Q: What does PET-OMAD-S (machine-learned potential) give for Sr3Ca3SnS8 (R-3m)?
A: The modulus of rigidity (Hill average) is 29.97 GPa, the E$_{VRH}$ is 74.79 GPa, the elastic stiffness constant C$_{11}$ is 85.55 GPa, the elastic stiffness constant C$_{12}$ is 28.06 GPa, the elastic stiffness constant C$_{13}$ is 32.89 GPa and the elastic stiffness constant C$_{33}$ is 86.31 GPa.

Task: estimate the PBEsol result for AlCuNiNb (F$\bar{4}$3m) (in the ZrNiCuAl lattice) (remark: doubtful: differences from other cells or methods may come from unequal k-meshes, smearings or other settings; without LO-TO splitting).
Answer: highest optical phonon frequency at Γ 254 cm^-1